Simulation summary

A 2D slab of ordered Sn₀.₅Ge₀.₅Se (space group P2₁/m) (2 layers) was studied in PBE0@PBE, where its valence band maximum below the vacuum level equals 5.28 eV.
The (110) surface of Ti2TaAl3 (space group Pmmm) (9.2 Å film) was studied in optB86b-vdW, where its WF equals 4.59 eV.
Within GGA-PBEsol, an In-on-Cd substitution in CdO (space group Fm-3m) (25% In) is found to have an electronic DOS in a window of about ±0.4 eV centered on the Fermi energy of 0.124 states/eV per atom.
The (110) surface of galena (PbS) (space group Fm-3m) (14.6 Å film) was studied in DFT-LDA, where its surface energy σ equals 0.59 J/m².